Computed values

According to transition-state theory on r²SCAN+rVV10, (cyclopentadienyl)trimethoxohafnium adsorbed on a full inhibitor layer of (dimethylamino)trimethylsilane (bound by SiMe3(NMe2) + H* → SiC3H9* + C2H7N; 2.8 per nm²), less one molecule per cell, on amorphous SiO2 surface bearing 4.1 OH groups per nm² (A = 1.45 nm², P = 10 Pa) (remark: not checked against measurements; one patch of a glass that a learned potential made; the slab has a lower form; with estimated vibrations) has a base-10 logarithm of the equilibrium fractional coverage of the intact adsorbate at 250 °C, without reactions of -8.1.

At the transition-state theory on optB88-vdW//r²SCAN+rVV10 level, MoCl5 adsorbed on a full inhibitor layer of acetic acid (bound by AcOH → C2H3O2* + ½ H2; 7.6 per nm²) on bare Ru(0001) surface (A = 1.57 nm², P = 10 Pa) (remark: not checked against measurements; each molecule is taken to wait as the bound ion; the adsorbed precursor is ionized, so this holds only at about one per cell; with estimated vibrations) shows a base-10 logarithm of the equilibrium fractional coverage of the intact adsorbate at 400 °C, without reactions of -2.2.

According to transition-state theory on rev-vdW-DF2//r²SCAN+rVV10, Mo(CO)6 adsorbed on a full inhibitor layer of isopropanol (bound by iPrOH + OH* → C3H7O* + H2O; 3.6 per nm²) on amorphous Al2O3 surface bearing 7.2 OH groups per nm² (A = 1.11 nm², P = 10 Pa) (remark: not checked against measurements; one patch of a glass that a learned potential made; the slab has a lower form; with estimated vibrations) has a base-10 logarithm of the equilibrium fractional coverage of the intact adsorbate at 250 °C, without reactions of -10.2.

At the transition-state theory on optB88-vdW//r²SCAN+rVV10 level, (cyclopentadienyl)tris(dimethylamido)hafnium adsorbed on amorphous Si3N4 with 4.3 F and 4.3 NH per nm² (1.16 nm² cell, gas at 10 Pa) (remark: not checked against measurements; one patch of a glass that a learned potential made; the adsorbed molecule has a nearly broken bond; the slab has a lower form) shows a base-10 logarithm of the equilibrium fractional coverage of the intact adsorbate at 250 °C, without reactions of -8.0.

At the transition-state theory on r²SCAN+rVV10 level, tetrakis(dimethylamido)hafnium adsorbed on a full inhibitor layer of butylphosphonic acid (bound by BuPO3H2 + OH* → PC4H10O3* + H2O; 3.4 per nm²) on amorphous TiO2 surface bearing 4.1 OH groups per nm² (A = 1.46 nm², P = 10 Pa) (remark: not checked against measurements; one patch of a glass that a learned potential made; with estimated vibrations) shows a base-10 logarithm of the equilibrium fractional coverage of the intact adsorbate at 250 °C, without reactions of -6.3.

At the transition-state theory on rev-vdW-DF2//r²SCAN+rVV10 level, MoO2Cl2 adsorbed on a full inhibitor layer of (dimethylamino)trimethylsilane (bound by SiMe3(NMe2) + H* → SiC3H9* + C2H7N; 3.0 per nm²), less one molecule per cell, on hydroxylated monoclinic ZrO2(-111), with 4.5 bridging OH per nm² (1.33 nm² cell, gas at 10 Pa) (remark: not checked against measurements; with estimated vibrations) shows a base-10 logarithm of the equilibrium fractional coverage of the intact adsorbate at 400 °C, without reactions of -2.5.

At the transition-state theory on rev-vdW-DF2//r²SCAN+rVV10 level, MoOF4 adsorbed on a full inhibitor layer of acetylacetone (enol) (bound by Hacac → C5H7O2* + ½ H2; 2.7 per nm²) on bare W(110) surface (A = 1.48 nm², P = 10 Pa) (remark: not checked against measurements; the adsorbed precursor is ionized, so this holds only at about one per cell; with estimated vibrations) shows a base-10 logarithm of the equilibrium fractional coverage of the intact adsorbate at 400 °C, without reactions of -6.0.

According to transition-state theory on r²SCAN+rVV10, HfCl4 adsorbed on a full inhibitor layer of butylphosphonic acid (bound by BuPO3H2 → PC4H10O3* + ½ H2; 5.6 per nm²), less one molecule per cell, on bare TiN(100) surface (A = 1.78 nm², P = 10 Pa) (remark: not checked against measurements; with estimated vibrations) has a base-10 logarithm of the equilibrium fractional coverage of the intact adsorbate at 250 °C, without reactions of -8.8.

At the transition-state theory on HSE06-D3(BJ)//r²SCAN+rVV10 level, ethanol adsorbed on amorphous WO3 with 4.1 OH/nm² (model of the native oxide on W) (A = 1.46 nm², P = 10 Pa) (remark: not checked against measurements; one patch of a glass that a learned potential made) shows a base-10 logarithm of the equilibrium fractional coverage of the intact adsorbate at 250 °C, without reactions of -6.1.

According to transition-state theory on rev-vdW-DF2//r²SCAN+rVV10, trichloro(cyclopentadienyl)hafnium adsorbed on H-terminated Si(100)-(2×1), one H per surface dimer atom (A = 1.18 nm², P = 10 Pa) (remark: not checked against measurements) has a base-10 logarithm of the equilibrium fractional coverage of the intact adsorbate at 250 °C, without reactions of -10.1.

At the transition-state theory on optB88-vdW//r²SCAN+rVV10 level, triisobutylaluminium adsorbed on bare Mo(110) surface (A = 1.54 nm², P = 10 Pa) (remark: not checked against measurements) shows a base-10 logarithm of the equilibrium fractional coverage of the intact adsorbate at 250 °C, without reactions of 0.0.

At the transition-state theory on optB88-vdW//r²SCAN+rVV10 level, tetrakis(dimethylamido)hafnium adsorbed on a full inhibitor layer of butanethiol (bound by BuSH + OH* → C4H9S* + H2O; 5.7 per nm²), less one molecule per cell, on wurtzite-structure (B4) CoO(0001) with 5.7 bridging OH per nm², standing in for the native oxide of cobalt (A = 1.40 nm², P = 10 Pa) (remark: not checked against measurements; this method nearly closes the oxide's gap; with estimated vibrations) shows a base-10 logarithm of the equilibrium fractional coverage of the intact adsorbate at 250 °C, without reactions of -8.8.

According to transition-state theory on r²SCAN+rVV10, bis(ethylcyclopentadienyl)ruthenium adsorbed on a full inhibitor layer of butanethiol (bound by BuSH + OH* → C4H9S* + H2O; 3.3 per nm²) on amorphous HfO2 surface bearing 6.7 OH groups per nm² (A = 1.19 nm², P = 10 Pa) (remark: not checked against measurements; one patch of a glass that a learned potential made; with estimated vibrations) has a base-10 logarithm of the equilibrium fractional coverage of the intact adsorbate at 250 °C, without reactions of -7.4.

At the transition-state theory on rev-vdW-DF2//r²SCAN+rVV10 level, butanethiol adsorbed on amorphous InGaZnO4 surface bearing 6.9 OH groups per nm² (A = 1.16 nm², P = 10 Pa) (remark: not checked against measurements; one patch of a glass that a learned potential made; the slab has a lower form) shows a base-10 logarithm of the equilibrium fractional coverage of the intact adsorbate at 250 °C, without reactions of -6.6.

According to transition-state theory on r²SCAN+rVV10, MoO2Cl2 adsorbed on a full inhibitor layer of butylphosphonic acid (bound by BuPO3H2 → PC4H10O3* + ½ H2; 5.4 per nm²) on bare Cu(111) (1.48 nm² cell, gas at 10 Pa) (remark: not checked against measurements; with estimated vibrations) has a base-10 logarithm of the equilibrium fractional coverage of the intact adsorbate at 400 °C, without reactions of -10.5.